DFT results

amorphous In-Zn oxide (In:Zn = 1:1), Zn atom (bonded to 3 O; 3.83 Å from the defect) at an O vacancy (charge +2; the missing O was bonded to 1 In and 2 Zn; nearest metals Zn at 2.0 Å, Zn at 2.1 Å, In at 2.2 Å, Zn at 3.4 Å and Zn at 3.6 Å); LAK on r2SCAN geometries (remark: such values missed their lab check; a learned potential made the glass); zinc-67 quadrupolar coupling C_Q 55.3 MHz
amorphous Ga-Zn oxide (Ga:Zn = 1:5), Zn atom (neighbours O at 1.87, 2.00 and 2.31 Å; H at 1.54 Å; nearest metal Ga at 2.82 Å; 1.54 Å from the defect) at interstitial H (charge -1; as H on metal; nearest metals Zn at 1.5 Å, Zn at 2.0 Å, Zn at 2.7 Å, Zn at 2.8 Å and Zn at 3.0 Å); LAK on r2SCAN geometries (remark: such values missed their lab check; a learned potential made the glass; usually not the lowest form at this charge; the sign means little, as η is near 1); zinc-67 quadrupolar coupling C_Q 41.4 MHz; asymmetry η_Q of the quadrupole coupling tensor 0.94
amorphous In-Zn oxide (In:Zn = 1:3), Zn atom (with a share of the trapped electrons; neighbours O at 1.93 and 1.97 Å; nearest metal Zn at 2.37 Å; 1.53 Å from the defect) at an O vacancy with one H 3.2 Å away (charge -1; as H on metal; the missing O was bonded to 4 Zn; the metals nearest to the vacant site are Zn at 1.5 Å, Zn at 1.6 Å, Zn at 2.0 Å, Zn at 2.7 Å and Zn at 3.2 Å); r²SCAN (remark: such values missed their lab check; a learned potential made the glass; it may ionize in a larger cell; metals trap two of the electrons, and in HSE06 such forms are almost never as stable as charge +1); zinc-67 quadrupolar coupling C_Q 44.5 MHz; asymmetry η_Q of the quadrupole coupling tensor 0.20
amorphous mixed oxide of indium, gallium and zinc in the atomic proportions 2:1:3, Zn atom (bonded to 4 O; 2.42 Å from the defect) at an O vacancy (charge +2; the missing O was bonded to 2 Ga and 2 Zn; nearest metals Ga at 2.1 Å, Zn at 2.2 Å, Zn at 2.4 Å, Ga at 2.4 Å and Zn at 3.2 Å); LAK on r2SCAN geometries (remark: such values missed their lab check; a learned potential made the glass); zinc-67 quadrupolar coupling C_Q -21.5 MHz
Ga-Zn-O in the amorphous phase (Ga:Zn at. ratio 1:2), Zn atom (bonded to 4 O; 2.55 Å from the defect) at interstitial H (charge +1; as a hydroxyl; nearest metals Zn at 2.2 Å, Ga at 2.5 Å, Zn at 2.5 Å, Zn at 2.9 Å and Ga at 3.0 Å); r²SCAN (remark: such values missed their lab check; a learned potential made the glass); zinc-67 quadrupolar coupling C_Q 22.1 MHz; asymmetry η_Q of the quadrupole coupling tensor 0.88
Ga-Zn-O in the amorphous phase (Ga:Zn at. ratio 1:1), Zn atom (bonded to 4 O; to 3 O without the defect; 2.59 Å from the defect) at interstitial H (charge +1; as a hydroxyl; nearest metals Ga at 2.4 Å, Ga at 2.4 Å, Zn at 2.5 Å, Zn at 2.6 Å and Zn at 2.9 Å); LAK on r2SCAN geometries (remark: such values missed their lab check; a learned potential made the glass); zinc-67 quadrupolar coupling C_Q 24.1 MHz
In-Zn-O in the amorphous phase (In:Zn at. ratio 2:1), Zn atom (bonded to 4 O; 2.65 Å from the defect) at interstitial H (charge -1; as a hydroxyl; nearest metals Zn at 2.3 Å, Zn at 2.4 Å, Zn at 2.7 Å, In at 2.7 Å and In at 3.0 Å); LAK on r2SCAN geometries (remark: such values missed their lab check; a learned potential made the glass; it may ionize in a larger cell; metals trap two of the electrons, and in HSE06 such forms are almost never as stable as charge +1); zinc-67 quadrupolar coupling C_Q 31.8 MHz
low-density amorphous InGaZnO4 (5.53 g/cm³), Zn atom (bonded to 4 O; 3.25 Å from the defect) at an O vacancy holding two H (charge 0; as two H on metals; the missing O was bonded to 3 In and 1 Ga; nearest metals Ga at 1.9 Å, In at 2.3 Å, In at 2.4 Å, In at 2.8 Å and Zn at 3.3 Å); HSE06 on r2SCAN geometries (remark: such values missed their lab check; a learned potential made the glass; includes a lasting rearrangement of the glass); zinc-67 quadrupolar coupling C_Q 23.3 MHz
amorphous In-Ga-Zn oxide (In:Ga:Zn = 1:3:6), Zn atom (bonded to 5 O; 3.38 Å from the defect) at an O vacancy (charge +2; the missing O was bonded to 2 Ga and 1 Zn; nearest metals Ga at 2.0 Å, Zn at 2.5 Å, Zn at 3.1 Å, Ga at 3.2 Å and Zn at 3.4 Å); r²SCAN (remark: such values missed their lab check; a learned potential made the glass; includes a lasting rearrangement of the glass); zinc-67 quadrupolar coupling C_Q -17.1 MHz; asymmetry η_Q of the quadrupole coupling tensor 0.67
Ga-Zn-O in the amorphous phase (Ga:Zn at. ratio 5:1), Zn atom (bonded to 5 O; to 4 O without the defect; 3.09 Å from the defect) at an O vacancy with one H 2.8 Å away (charge -1; as H on metal; the missing O was bonded to 3 Ga; the metals nearest to the vacant site are Ga at 1.5 Å, Ga at 1.6 Å, Ga at 2.3 Å, Ga at 2.9 Å and Ga at 3.1 Å); r²SCAN (remark: such values missed their lab check; a learned potential made the glass; metals trap two of the electrons); zinc-67 quadrupolar coupling C_Q 12.6 MHz; asymmetry η_Q of the quadrupole coupling tensor 0.51
amorphous mixed oxide of indium, gallium and zinc in the atomic proportions 5:1:6, Zn atom (bonded to 4 O; 2.35 Å from the defect) at interstitial H (charge -1; as a hydroxyl; nearest metals Zn at 2.3 Å, Zn at 2.4 Å, Zn at 2.5 Å, In at 2.9 Å and Zn at 2.9 Å); r²SCAN (remark: such values missed their lab check; a learned potential made the glass; it may ionize in a larger cell; metals trap two of the electrons, and in HSE06 such forms are almost never as stable as charge +1; includes a lasting rearrangement of the glass); zinc-67 quadrupolar coupling C_Q 29.1 MHz; asymmetry η_Q of the quadrupole coupling tensor 0.61
In-Zn-O in the amorphous phase (In:Zn at. ratio 1:2), Zn atom (with a share of the trapped electrons; neighbours O at 1.93 and 2.00 Å; nearest metal Zn at 2.55 Å; 1.6 Å from the defect) at an O vacancy holding one H (charge -1; as H on metal; the missing O was bonded to 4 Zn; nearest metals Zn at 1.6 Å, Zn at 1.6 Å, Zn at 1.8 Å, Zn at 2.1 Å and Zn at 3.3 Å); r²SCAN (remark: such values missed their lab check; a learned potential made the glass; it may ionize in a larger cell; metals trap two of the electrons, and in HSE06 such forms are almost never as stable as charge +1); zinc-67 quadrupolar coupling C_Q 36.7 MHz; asymmetry η_Q of the quadrupole coupling tensor 0.31
amorphous In-Zn oxide (In:Zn = 1:5), Zn atom (bonded to 4 O; 3.40 Å from the defect) at interstitial H (charge -1; as a hydroxyl; nearest metals Zn at 2.4 Å, Zn at 2.4 Å, Zn at 2.7 Å, Zn at 2.7 Å and Zn at 3.0 Å); r²SCAN (remark: such values missed their lab check; a learned potential made the glass; it may ionize in a larger cell; metals trap two of the electrons, and in HSE06 such forms are almost never as stable as charge +1; includes a lasting rearrangement of the glass); zinc-67 quadrupolar coupling C_Q -12.2 MHz; asymmetry η_Q of the quadrupole coupling tensor 0.28
Ga-Zn-O in the amorphous phase (Ga:Zn at. ratio 2:1), Zn atom (bonded to 4 O; 3.82 Å from the defect) at an O vacancy holding one H (charge -1; as H on metal; the missing O was bonded to 2 Ga and 2 Zn; nearest metals Ga at 1.8 Å, Zn at 2.1 Å, Zn at 2.1 Å, Ga at 2.4 Å and Ga at 3.3 Å); HSE06 on r2SCAN geometries (remark: such values missed their lab check; a learned potential made the glass; metals trap two of the electrons; includes a lasting rearrangement of the glass); zinc-67 quadrupolar coupling C_Q 9.3 MHz
amorphous In-Ga-Zn oxide (In:Ga:Zn = 2:3:1), Zn atom (bonded to 4 O; 3.55 Å from the defect) at an O vacancy holding one H (charge +1; as H on metal; the missing O was bonded to 1 In and 2 Ga; nearest metals Ga at 1.6 Å, In at 2.5 Å, Ga at 2.8 Å, Ga at 2.8 Å and In at 3.2 Å); r²SCAN (remark: such values missed their lab check; a learned potential made the glass; includes a lasting rearrangement of the glass); zinc-67 quadrupolar coupling C_Q 35.6 MHz; asymmetry η_Q of the quadrupole coupling tensor 0.52
amorphous In-Ga-Zn oxide (In:Ga:Zn = 1:4:1), Zn atom (bonded to 4 O; 3.86 Å from the defect) at interstitial H (charge -1; as H on metal; nearest metals In at 1.9 Å, Ga at 1.9 Å, Zn at 2.6 Å, Ga at 2.8 Å and Zn at 3.1 Å); r²SCAN (remark: such values missed their lab check; a learned potential made the glass; usually not the lowest form at this charge; includes a lasting rearrangement of the glass); zinc-67 quadrupolar coupling C_Q 15.3 MHz; asymmetry η_Q of the quadrupole coupling tensor 0.67
amorphous mixed oxide of indium, gallium and zinc in the atomic proportions 1:2:1, Zn atom (bonded to 3 O; to 4 O without the defect; 2.33 Å from the defect) at an O vacancy holding one H (charge +1; as H on metal; the missing O was bonded to 1 In, 1 Ga and 1 Zn; nearest metals Ga at 1.8 Å, Zn at 2.3 Å, In at 2.6 Å, Ga at 3.2 Å and Zn at 3.3 Å); HSE06 on r2SCAN geometries (remark: such values missed their lab check; a learned potential made the glass); zinc-67 quadrupolar coupling C_Q 46.2 MHz